DFT results

Compound & Space group & System & Functional & Remark & Result & expt. \\
\hline
calcite CaCO3 & R-3c & (10-11) surface, ending in half a plane of CaO2 over CO & r2SCAN meta-GGA & - & surface energy per unit area 0.7 J/m² & surface energy = 0.23 J/m² (calcite, single crystal, (10-11) face, cleavage rhombohedron plane) \\
Nd3TaO7 & C2221 & (011) surface, ending in O over O, O and 2 O & r2SCAN meta-GGA & 4f levels left out & offset of occupied surface levels above the VB edge 0.22 eV; scalar surface stress ½ Tr f (positive if tensile) 2.0 N/m & - \\
D024 ZrPd$_3$ & P6$_3$/mmc, No. 194 & dilute Mn impurity & r2SCAN meta-GGA & it replaces Zr & enthalpy of solution at saturation -0.55 eV; solute misfit volume -4.4 Å³ per solute atom; μ$_{solute}$ 4.4 μB & - \\
(001)-oriented Y$_2$Sc$_2$O surface & P4/mmm, No. 123 & Y$_2$O termination above 2 Sc & r2SCAN meta-GGA & - & electron work function 2.5 eV & - \\
Ho2Ni2In & Cmmm & (001) surface, ending in half a plane of Ho over Ni2In & r2SCAN meta-GGA & - & outward relaxation of surface Ho atoms relative to the slab center -0.19 Å & - \\
(001)-oriented Sr$_3$Sn$_2$O$_7$ surface & Cmcm, No. 63 & half a layer of O termination above Sr$_3$Sn$_2$O$_3$ & r2SCAN meta-GGA & - & outward relaxation of surface O atoms relative to the slab center -0.34 Å & - \\
La$_3$ONS$_2$ & C2/m, No. 12 & oxygen vacancy (V$_\text{O}$), in the growth that favours it most & r2SCAN with HSE06 band edges & further charges may be stable & defect formation energy at the valence band maximum (q = +2) -3.95 eV; defect formation energy at the valence band maximum (q = +1) -1.94 eV & - \\
(001)-oriented CuNiF$_4$ surface & P2$_1$/c, No. 14 & F termination above F and CuNi & r2SCAN+U & - & outward relaxation of surface F atoms relative to the slab center -0.12 Å & - \\
Ca$_2$VO$_4$Cl & Pbcm, No. 57 & substitutional nitrogen impurity at the oxygen site (N$_\text{O}$), site 8e at 0.46 0.23 0.62 & r2SCAN with HSE06 band edges & - & emission bandwidth at room temperature for electron capture by a center of charge 0 0.72 eV & - \\
rutile tin dioxide & P4$_2$/mnm, No. 136 & pair made of a substitutional zinc impurity at the tin site and a substitutional niobium impurity at the tin site (Zn$_\text{Sn}$–Nb$_\text{Sn}$) & PBE0 & - & complex binding energy ((Nb$_\text{Sn}$–Zn$_\text{Sn}$)$^{+}$ formed from Nb$_\text{Sn}^{+}$ + Zn$_\text{Sn}^{0}$, > 0 is attractive) 0.57 eV; complex binding energy ((Nb$_\text{Sn}$–Zn$_\text{Sn}$)$^{0}$ formed from Nb$_\text{Sn}^{+}$ + Zn$_\text{Sn}^{-}$, > 0 is attractive) 1.13 eV; complex binding energy ((Nb$_\text{Sn}$–Zn$_\text{Sn}$)$^{-}$ formed from Nb$_\text{Sn}^{+}$ + Zn$_\text{Sn}^{2-}$, > 0 is attractive) 1.48 eV & - \\
(110)-oriented tetragonal silicon disulfide surface & I-42d, No. 122 & S termination above Si & r2SCAN meta-GGA & - & outward relaxation of surface S atoms relative to the slab center 0.69 Å & - \\
Sr2GaAlSe5 & Cmc21 & N on Se's site, site 4a at 0 0.31 0.29 & HSE06 hybrid DFT & - & (2+/+) CTL above the VBM 0.02 eV; (2+/+) CTL below the CBM 2.25 eV; (+/0) CTL above the VBM 0.88 eV; (+/0) CTL below the CBM 1.38 eV; (0/-) CTL above the VBM 0.93 eV; (0/-) CTL below the CBM 1.33 eV & - \\
wurtzite aluminum nitride & - & migration of the aluminum vacancy, -3 charge state & RPA+ on r2SCAN's orbitals & not checked against measurements & activation energy for one hop over the second-shortest distance (3.11 Å) 2.12 eV & - \\
TiPdSi & Pnma & neutral Pd vacancy, Pd-rich & r2SCAN meta-GGA & - & formation enthalpy 2.6 eV & - \\
Mn$_3$IrGe & P2$_1$3, No. 198 & dilute P impurity & r2SCAN meta-GGA & it replaces Ge; with a chemical potential of -0.21 eV for the replaced atom & dissolution energy from the elemental solute -0.63 eV & - \\
(111)-oriented half-Heusler GdPtSb surface & - & Sb termination above Pt, from the bulk band edges & r2SCAN meta-GGA & - & IP 5.0 eV & - \\